{"formula": "hafnium oxide", "sg": "Pca2_1", "case": "magnesium–silicon complex (Mg_Hf–Si_Hf), charge -1, spin 1/2, about C1 symmetry, nucleus: Hf with 7 O at 2.03 to 2.44 Å, 2.44 Å from the atom with the most spin", "xc": "HSE", "remark": "this charge is never the stable one; the electron may be partly the host's own; the isotropic part lacks core polarization", "A_iso(¹⁷⁷Hf) [MHz]": -5.16, "¹⁷⁷Hf anisotropic hyperfine parameter b (A∥ = a + 2b) [MHz]": -0.13}